elementary step CCHC* + * → CHC* + C* on Ru(10-11) by r²SCAN+rVV10//rev-vdW-DF2 (remark: not checked against measurements) → reaction energy for separately adsorbed reactants and products -0.95 eV
indium zinc oxide (amorphous, 1 In per 1 Zn), O atom (bonded to 4 In; 3.77 Å from the defect) at an O vacancy (charge +2; the missing O was bonded to 3 In and 1 Zn; nearest metals Zn at 2.1 Å, In at 2.4 Å, In at 2.6 Å, In at 2.7 Å and Zn at 2.8 Å) by r2SCAN (remark: not checked against measurements; a learned potential made the glass; without the cell's charged background, about 0.2 eV higher per unit of positive charge; with the core hole its sign may differ) → O 1s BE shift (initial state only) vs. mean O BE of the defect-free film 0.07 eV, initial-state ΔBE(O 1s) vs. the same atom without the defect 0.14 eV
Si-N bond breaking by acid hydrolysis (H3O⁺, aqueous) in the Si(NH2)3-N(CH3)SiH3 cluster model of SiCN, explicit solvation by 3 further H2O, 1 mol dm⁻³ etchant, by an associative mechanism by ωB97M-V/SMD//B3LYP-D4 (remark: this method missed its lab check) → electronic energy of the third intermediate (an adduct) with respect to the isolated reactants -165.2 kJ mol⁻¹, electronic energy of the fourth transition state relative to the separated reactants (Si-O forms and 2 H transfers) -95.5 kJ/mol, relative electronic energy of intermediate 4 (adduct, separated reactants = 0) -186.2 kJ mol⁻¹, electronic energy of the fifth transition state relative to the separated reactants (H transfer) -152.5 kJ/mol, electronic energy ΔE of intermediate 5 (adduct) with respect to the free reactants -158.2 kJ mol⁻¹, electronic energy of the sixth transition state relative to the separated reactants (H transfer) -149.3 kJ/mol
methylated amorphous SiO2 (a model of SiOCH), with 2.8 Si-CH3 and 1.4 OH per nm², reaction [C2H3O2]* + Ru(EtCp)(dmpd) → dmpd* + [C2H3O2]Ru(EtCp) (Ru(EtCp)(dmpd) = (2,4-dimethylpentadienyl)(ethylcyclopentadienyl)ruthenium) at a full inhibitor layer of acetic acid (bound by AcOH + OH* → C2H3O2* + H2O; 0.7 per nm²), 1.45 nm² cell, gas at 10 Pa by transition-state theory on HSE06-D3(BJ)//r²SCAN+rVV10 (remark: not checked against measurements; a higher saddle may lie on the way; from a constrained structure, not a true saddle; one patch of a glass that a learned potential made; the slab may have a lower form; with estimated vibrations) → log10[k(250 °C)/s⁻¹] for the adsorbed precursor state reacting -27.7
Si, complex formed by B on a lattice site and N on a lattice site, charge -1, spin 1/2, about C3v symmetry, nucleus: Si with 4 Si at 2.36 to 2.38 Å, 3.78 Å from the atom with the most spin, mean of 6 alike by PBEsol on HSE06 geometries (remark: sensitive to the k-mesh) → net unpaired spin inside the atomic Voronoi polyhedron 0.011 electrons
Zn/Si co-substituted wurtzite Al0.75Sc0.25N with cation-site fractions of 4.17% Zn and 4.17% Si, 0 GPa, Al32Sc12Si2Zn2N48 quasirandom supercell, single configuration by r²SCAN+rVV10 (remark: not checked against measurements) → lattice constant a 3.217 Å, c-axis lattice parameter 5.005 Å
low-density amorphous InGaZnO4 (5.53 g/cm³), In atom (bonded to 6 O; 3.57 Å from the defect) at interstitial H (charge +1; as a hydroxyl; nearest metals Ga at 2.4 Å, Ga at 2.5 Å, In at 2.7 Å, Ga at 2.8 Å and In at 3.5 Å) by r2SCAN (remark: such values missed their lab check, which had only other elements; a learned potential made the glass) → ¹¹⁵In NMR quadrupolar coupling parameter C_Q 199 MHz, EFG tensor asymmetry 0.56
Ta(110) with Ti in a quarter of its top layer by RPBE (remark: the added element's arrangement is assumed) → workfunction 4.51 eV
SiO2 on the polar planes of GaN, Ga atom (bonded to 3 N at 1.93 to 1.94 Å; 2.0 Å from the defect's centre; 5.9 Å into the GaN from the interface at the Ga face (0001) of GaN) at an N vacancy (charge +1; 5.9 Å into the GaN from the interface at the N face (000-1) of GaN) in a stack by HSE06 ΔSCF (remark: atoms' shifts narrowly missed their lab check; one small model of the interface) → change in the same atom's Ga 2p binding energy on introducing the defect 0.63 eV
clean Si(001)-2×1, with its top layer of Ge, reaction Bi (adatom) + Ge (top layer) → Bi (top layer) + Ge (adatom) (incorporation of an adatom), computational cell spanning 2.36 nm^2 by r²SCAN+rVV10 (remark: its k-points omit Γ, so the gap may be too wide) → calculated gap of the thin slab with its surface states (with Bi as an adatom) 0.60 eV, calculated gap of the thin slab with its surface states (with Bi in the top layer, and the Ge atom that it displaced as an adatom nearby) 0.55 eV
bare W(110) surface, reaction HfCpCl3 → Hf(C5H5)Cl2* + Cl* (HfCpCl3 = trichloro(cyclopentadienyl)hafnium) at a full inhibitor layer of bis(dimethylamino)dimethylsilane (bound by SiMe2(NMe2)2 → SiC4H12N* + C2H6N*; 1.3 per nm²), 1.48 nm² periodic slab model by r²SCAN+rVV10 → Bader charge of the reacting W atom at the transition state 0.06 e, Bader charge of the reacting Hf atom at the transition state 2.11 e, Bader charge of the reacting Cl atom at the transition state -0.73 e
4H-SiC, Nb substituting for Si, Wyckoff 2a site with 4 C neighbours, mean distance 1.88 Å, chemical potentials set to the elemental phases by HSE06 (remark: a hybrid suits this metal reservoir poorly; not checked against measurements) → defect formation energy at mid-gap 2.73 eV, energetically most favorable charge state, Fermi level halfway between VBM and CBM 1 e, formation energy E_f of the defect with charge +1 for a Fermi level at the top of the valence band 1.16 eV, formation energy E_f of the defect with charge 0 for a Fermi level at the top of the valence band 3.25 eV, formation energy E_f of the defect with charge -1 for a Fermi level at the top of the valence band 6.03 eV
the reaction cyclo[CH2CH2CH2CH2CH2]* → cyclo[CH2CH2CH2CH2CH]* + H* on Si-terminated NbSi2(10-12) by r²SCAN+rVV10//rev-vdW-DF2 (remark: not checked against measurements) → reaction energy for separately adsorbed reactants and products -0.56 eV
HfCl3(ads) → HfCl2(ads) + Cl(ads) on HfSi(210) (Si termination, b < c < a setting) by rev-vdW-DF2 (remark: this method puts whole depositions too far uphill) → reaction energy for separately adsorbed reactants and products 0.56 eV
m-HfO2, complex formed by Al substituting for Hf and an interstitial F atom, charge -1, spin 1/2, about C1 symmetry, nucleus: Hf with 8 O at 2.04 to 2.33 Å, 2.22 Å from the atom with the most spin by DD-PBE0 on HSE06 geometries (remark: this charge is never the stable one; the isotropic part lacks core polarization) → isotropic component of the ¹⁷⁷Hf hyperfine tensor -21.2 MHz, axial part (A∥ − A_iso)/2 of the ¹⁷⁷Hf hyperfine tensor -0.54 MHz
gaseous Al(OMe), name: methoxoaluminium by ωB97M-V//ωB97X-D3(BJ) → multiplicity of the electronic ground state 1
isolated In⁰–Bi⁰ atom pair, lowest potential curve found, separated-atom asymptote set to zero by scalar-relativistic PBE0 (remark: not checked against measurements) → potential energy of interaction with the atoms 0.4 Å apart 8840.2 eV, potential energy of interaction with the atoms 0.45 Å apart 6206.5 eV, potential energy of interaction with the atoms 0.5 Å apart 4513.0 eV, potential energy of interaction with the atoms 0.6 Å apart 2550.9 eV, potential energy of interaction with the atoms 0.7 Å apart 1485.2 eV, potential energy of interaction with the atoms 0.8 Å apart 894.8 eV
amorphous multicomponent oxide with In, Ga and Zn cations in a mole ratio of 1:3:6, H atom (neighbours Ga at 1.55 Å (which has 3 O); nearest O at 2.67 and 2.73 Å) at an O vacancy holding two H (charge 0; as two H on metals; the missing O was bonded to 1 Ga and 3 Zn; nearest metals Zn at 2.0 Å, Zn at 2.1 Å, Ga at 2.6 Å, Zn at 2.8 Å and Zn at 3.3 Å) by r2SCAN (remark: such values missed their lab check, which had only other elements; a learned potential made the glass) → ²H NMR quadrupolar coupling parameter C_Q 0.075 MHz, EFG tensor asymmetry 0.02
gas-phase reaction between CoCl2 and atomic H yielding CoCl and HCl by abstraction by CCSD(T)//ωB97X-D3(BJ) (remark: the same calculation in ωB97M-V missed its lab check on activation energies; the saddle lies below the separated products; its basis overbinds saddles with such heavy atoms, so the barrier is probably too low) → activation enthalpy ΔH‡ at 298 K for the triplet pathway from isolated reactants -119.3 kJ mol⁻¹
dissociative electron ionisation of an isolated C2F3Cl molecule into CF2CCl⁺, atomic fluorine and 2 outgoing electrons, parent molecule: chlorotrifluoroethylene by CCSD(T)//ωB97X-D3(BJ) (remark: a ground state's spin is unsure) → 0 K thermochemical threshold energy 14.50 eV
pristine Cu(111), ordered monolayer of the phosphonic acid C8H19O3P (R-PO(OH)2 → RPO3H* + ½ H2, R = octyl) by r²SCAN+rVV10 on rev-vdW-DF2 geometries (remark: this kind of calculation missed its lab check) → molecular areal density of lowest energy per molecule (candidates 3.64, 4.55 and 5.21) 3.64 molecules/nm²
P42/nmc ZrO2 with 12.5 cation% Si layered plane by plane into adjacent cation planes normal to the polar phase's b-axis, Zr28Si4O64 periodic cell, no epitaxial constraint, relaxed lattice by LDA (remark: not checked against measurements) → shortest pseudocubic lattice parameter 4.948 Å, intermediate edge length of the pseudocubic cell 5.050 Å, long-axis lattice parameter of the pseudocubic cell 5.051 Å
3-layer stack of BN in Ab Bc Cb stacking, site order: bottom to top, uppercase = anion by r²SCAN+rVV10 (remark: not checked against measurements) → layer 2 contribution to the CBM (layers counted from the bottom) 52 %, layer 3 contribution to the CBM (layers counted from the bottom) 32 %
gaseous MoO2I2⁺, doublet, cation of: diiododioxomolybdenum by ωB97X-D3(BJ) → Hirshfeld charge of the molybdenum atom 0.88 e, Hirshfeld charge per O atom -0.22 e, Hirshfeld charge per I atom 0.28 e, Hirshfeld atomic spin population of molybdenum -0.04, Hirshfeld spin density on each oxygen atom 0.00, Hirshfeld spin density on each iodine atom 0.53